Q: What does r2SCAN give for Ir11Zn6B6 in Pmmm, No. 47?
A: The states at Fermi level with spin-orbit coupling is 0.18 per eV per atom and the cohesive energy with spin-orbit coupling is 5.34 eV/atom.

Q: What does r2SCAN+rVV10 give for ZrInBi in I4/mmm, No. 139?
A: The states at Fermi level with spin-orbit coupling is 0.24 per eV per atom.

Q: What does r2SCAN give for Sr3Ir7Ga2 in R-3m, No. 166?
A: The states at Fermi level with spin-orbit coupling is 0.50 per eV per atom.

Task: estimate the r2SCAN result for Sr2CaPd8Pt in R-3m.
Answer: states at Fermi level with spin-orbit coupling 0.73 per eV per atom

Task: estimate the r2SCAN+rVV10 result for Ca2SbS in R-3m, No. 166.
Answer: states at Fermi level with spin-orbit coupling 0.37 per eV per atom

Task: estimate the r2SCAN result for La2Au5Zn3 in Ibam, No. 72.
Answer: states at Fermi level with spin-orbit coupling 0.47 per eV per atom

Q: What does r2SCAN give for orthorhombic PdSn?
A: The states at Fermi level with spin-orbit coupling is 0.25 per eV per atom.

Q: What does r2SCAN give for Y2Au2Zn15 in R-3m, No. 166?
A: The states at Fermi level with spin-orbit coupling is 0.32 per eV per atom.

Q: What does r2SCAN give for Ac4Mg3Cd in P4/mmm, No. 123?
A: The states at Fermi level with spin-orbit coupling is 1.10 per eV per atom.

Task: estimate the r2SCAN result for Ir6GaAl5 in Cmmm, No. 65.
Answer: states at Fermi level with spin-orbit coupling 0.20 per eV per atom

Task: estimate the r2SCAN result for La2IrPt3Ga4 in P-4m2, No. 115.
Answer: states at Fermi level with spin-orbit coupling 0.57 per eV per atom

Task: estimate the r2SCAN result for MgPtZn in P-62m, No. 189.
Answer: states at Fermi level with spin-orbit coupling 0.30 per eV per atom and cohesive energy with spin-orbit coupling 3.40 eV/atom

Q: What does r2SCAN give for Pd2Pt3In in Fddd, No. 70?
A: The states at Fermi level with spin-orbit coupling is 0.69 per eV per atom.

Q: What does r2SCAN give for Ti2SnN in R3m, No. 160?
A: The states at Fermi level with spin-orbit coupling is 0.54 per eV per atom.

Q: What does r2SCAN give for Hf2Au6Zn in C2/m, No. 12?
A: The states at Fermi level with spin-orbit coupling is 0.34 per eV per atom.

Task: estimate the r2SCAN result for RbBa2TeO6 in P2_1/c, No. 14.
Answer: states at Fermi level with spin-orbit coupling 0.29 per eV per atom

Q: What does r2SCAN give for Nb11W5 in Pm-3m, No. 221?
A: The states at Fermi level with spin-orbit coupling is 1.00 per eV per atom and the cohesive energy with spin-orbit coupling is 6.75 eV/atom.

Q: What does r2SCAN give for Pr2Tl in Pmmn, No. 59 (remark: 4f levels left out)?
A: The states at Fermi level with spin-orbit coupling is 0.61 per eV per atom.

Task: estimate the r2SCAN result for SrPdPuS3 in P2_1/m, No. 11.
Answer: states at Fermi level with spin-orbit coupling 0.55 per eV per atom

Task: estimate the r2SCAN+rVV10 result for Rb3Sc2ThTe6 in C2/m, No. 12.
Answer: states at Fermi level with spin-orbit coupling 0.49 per eV per atom

Task: estimate the r2SCAN result for Mn2WSi in Fm-3m, No. 225.
Answer: states at Fermi level with spin-orbit coupling 0.23 per eV per atom and cohesive energy with spin-orbit coupling 4.80 eV/atom

Task: estimate the r2SCAN result for Mg3Ga3Sn in Cmmm, No. 65.
Answer: states at Fermi level with spin-orbit coupling 0.30 per eV per atom

Q: What does r2SCAN give for Y2Ir3AuSi4 in P-4m2?
A: The states at Fermi level with spin-orbit coupling is 0.50 per eV per atom.

Q: What does r2SCAN+rVV10 give for Co3IrTe8 in C2/m, No. 12?
A: The states at Fermi level with spin-orbit coupling is 0.48 per eV per atom.

Task: estimate the r2SCAN result for La3SnO2 in I4/mmm.
Answer: states at Fermi level with spin-orbit coupling 0.36 per eV per atom

Q: What does r2SCAN give for WNi4Pt4 in I4/mmm?
A: The states at Fermi level with spin-orbit coupling is 1.04 per eV per atom and the cohesive energy with spin-orbit coupling is 5.25 eV/atom.

Q: What does r2SCAN give for BaAuGe3 in I4mm, No. 107?
A: The states at Fermi level with spin-orbit coupling is 0.24 per eV per atom.

Task: estimate the r2SCAN result for YInSn2 in P4/mmm, No. 123.
Answer: states at Fermi level with spin-orbit coupling 0.43 per eV per atom

Q: What does r2SCAN+rVV10 give for La4Bi2PS in Imma, No. 74?
A: The states at Fermi level with spin-orbit coupling is 0.38 per eV per atom.

Q: What does r2SCAN give for Ti5NbIr2 in P-4m2?
A: The states at Fermi level with spin-orbit coupling is 0.91 per eV per atom and the cohesive energy with spin-orbit coupling is 5.91 eV/atom.

Task: estimate the r2SCAN result for ZrTi2Pd4Sb4 in Pm, No. 6.
Answer: states at Fermi level with spin-orbit coupling 0.24 per eV per atom

Q: What does r2SCAN give for Pt9AuSn2 in P4/mmm?
A: The states at Fermi level with spin-orbit coupling is 0.70 per eV per atom.